Simulation summary

AgNb5 (Cmmm) was studied in LDA, where its density of states within about 0.2 eV of the Fermi energy equals 0.984 states/eV per atom.
Within PBEsol, hexagonal PdTe (-0.5% biaxial strain parallel to (0001)) is found to have a density of states within about 0.2 eV of the Fermi energy of 0.506 states/eV per atom, an average electron speed at the Fermi level of 5.903 10⁵ m/s, a strain energy per atom of 0.621 meV per atom and an average in-plane stress (σ_xx + σ_yy)/2 (tensile > 0) of -0.905 GPa.
F4Ta (I4/mmm) (-3% biaxial strain parallel to (001)) was studied in r²SCAN+D3(BJ), where its density of states within about 0.2 eV of the Fermi energy equals 0.510 states/eV per atom, its strain energy per atom equals 27.40 meV per atom and its average in-plane stress (σ_xx + σ_yy)/2 (tensile > 0) equals -11.99 GPa.
MgTiGa6 (P4/mmm) was studied in HSE06, where its density of states within about 0.2 eV of the Fermi energy equals 0.353 states/eV per atom.
Within LDA, Ca2Ga3Zn (Cm) is found to have a density of states within about 0.2 eV of the Fermi energy of 0.323 states/eV per atom.
HfTaSi (Ima2) was studied in r2SCAN, where its density of states within about 0.2 eV of the Fermi energy equals 0.498 states/eV per atom.
Within HSEsol, Au4LaSn (P6/mmm) (remark: doubtful: the k-mesh, or the interpolation on it, may be too coarse) is found to have a density of states within about 0.2 eV of the Fermi energy of 0.409 states/eV per atom.
Ta3Mg (P4/mmm) (on the lattice of Ta3In) was studied in HSE06, where its density of states within about 0.2 eV of the Fermi energy equals 0.668 states/eV per atom and its average electron speed at the Fermi level equals 4.123 10⁵ m/s.
Within SCAN, AlCuFe (P4/nmm) is found to have a density of states within about 0.2 eV of the Fermi energy of 0.367 states/eV per atom, a spin polarization around the Fermi energy of -15.25 % and a maximum local spin moment of 2.383 μ_B.
Within LDA, BiOTe (I4/mmm) (using the BiSeO cell parameters) is found to have a density of states within about 0.2 eV of the Fermi energy of 0.121 states/eV per atom.
Within PBEsol+SOC, AgV2Ga4 (I4/mmm) is found to have a density of states within about 0.2 eV of the Fermi energy of 0.616 states/eV per atom.
CHf2N3Ta2 (Cmmm) (using the Hf2Zr2CN3 cell parameters) was studied in r²SCAN+SOC, where its density of states within about 0.2 eV of the Fermi energy equals 0.283 states/eV per atom.
Within HSE06, CuPtS2 (Pmna) is found to have a density of states within about 0.2 eV of the Fermi energy of 0.245 states/eV per atom.
anti-CdI2-type CTa2 ((11-20) in-plane biaxial strain of +1.6%, no out-of-plane cell relaxation) was studied in HSE06, where its density of states within about 0.2 eV of the Fermi energy equals 0.209 states/eV per atom, its strain energy per atom equals 13.44 meV per atom and its average in-plane stress (σ_xx + σ_yy)/2 (tensile > 0) equals 9.640 GPa.
Within r2SCAN, CuInSe2 (R3m) is found to have a density of states within about 0.2 eV of the Fermi energy of 0.091 states/eV per atom.
Sn2AsSe (R-3m) (on the lattice of Sn2AsTe) was studied in LDA, where its density of states within about 0.2 eV of the Fermi energy equals 0.604 states/eV per atom.
Within HSE06, BaCu3Rh2 (P6/mmm) is found to have a density of states within about 0.2 eV of the Fermi energy of 0.426 states/eV per atom, a Hill shear modulus of 33.54 GPa, a modulus of elasticity (Hill average) of 90.48 GPa, a second-order elastic constant C11 of 121.0 GPa, a second-order elastic constant C12 of 82.88 GPa and a second-order elastic constant C13 of 76.76 GPa.
AlGaIr2 (P4/mmm) was studied in r2SCAN, where its density of states within about 0.2 eV of the Fermi energy equals 0.361 states/eV per atom, its average electron speed at the Fermi level equals 3.374 10⁵ m/s, its Hill shear modulus equals 71.32 GPa, its modulus of elasticity (Hill average) equals 195.4 GPa, its second-order elastic constant C11 equals 298.7 GPa and its second-order elastic constant C12 equals 229.7 GPa.
Within PBEsol+U+SOC, Cu2Mg2O5Zn (Imm2) is found to have a density of states within about 0.2 eV of the Fermi energy of 0.238 states/eV per atom, a maximum local spin moment of 0.580 μ_B and a largest absolute orbital contribution to an atom's magnetic moment of 0.023 μ_B.
Pt3InSb (P-6m2) was studied in r²SCAN+rVV10, where its density of states within about 0.2 eV of the Fermi energy equals 0.459 states/eV per atom.
HfSiW (Ima2) was studied in vdW-DF-C09, where its density of states within about 0.2 eV of the Fermi energy equals 0.520 states/eV per atom.
Within PBEsol+SOC, NbS (P6_3/mmc) (hexagonal wurtzite as starting point) (remark: doubtful) is found to have a density of states within about 0.2 eV of the Fermi energy of 1.063 states/eV per atom.
AgCuRuTa (Pmmm) was studied in LDA (VWN), where its density of states within about 0.2 eV of the Fermi energy equals 0.747 states/eV per atom and its average electron speed at the Fermi level equals 3.374 10⁵ m/s.
Within HSE06, CHfSiSn (R3m) is found to have a density of states within about 0.2 eV of the Fermi energy of 0.527 states/eV per atom and an average electron speed at the Fermi level of 3.030 10⁵ m/s.
Co4FeTi3 (Im-3m) (using the Co4Mn3Fe cell parameters) was studied in r2SCAN, where its density of states within about 0.2 eV of the Fermi energy equals 0.632 states/eV per atom, its spin polarization around the Fermi energy equals 56.13 % and its maximum local spin moment equals 3.060 μ_B.
Within HSE06, bcc Ba is found to have a density of states within about 0.2 eV of the Fermi energy of 1.098 states/eV per atom and an average electron speed at the Fermi level of 4.171 10⁵ m/s.
Within LDA, Sc2IrCu (Fm-3m) is found to have a density of states within about 0.2 eV of the Fermi energy of 0.579 states/eV per atom and an average electron speed at the Fermi level of 4.839 10⁵ m/s.
Within LDA, rhombohedral Sb (R-3m) (+2.25% shear strain between [1-100] and [0001]) is found to have a density of states within about 0.2 eV of the Fermi energy of 0.070 states/eV per atom, a strain energy per atom of 1.783 meV per atom and a shear stress component of 0.844 GPa.
Y2C electride (R-3m) was studied in PBEsol, where its density of states within about 0.2 eV of the Fermi energy equals 0.921 states/eV per atom and its average electron speed at the Fermi level equals 2.246 10⁵ m/s.
TiTaMnNi (F-43m) (+1% biaxial strain in the (001) plane, other dimensions held) was studied in r²SCAN+SOC, where its density of states within about 0.2 eV of the Fermi energy equals 1.092 states/eV per atom, its average electron speed at the Fermi level equals 2.695 10⁵ m/s, its strain energy per atom equals 3.926 meV per atom and its average in-plane stress (σ_xx + σ_yy)/2 (tensile > 0) equals 4.417 GPa.
Within r²SCAN+rVV10, body-centered cubic K is found to have a density of states within about 0.2 eV of the Fermi energy of 0.700 states/eV per atom and an average electron speed at the Fermi level of 8.916 10⁵ m/s.
Within PBEsol, B2NRh2Sr (I4/mmm) (at 10 gigapascals) is found to have a density of states within about 0.2 eV of the Fermi energy of 0.248 states/eV per atom.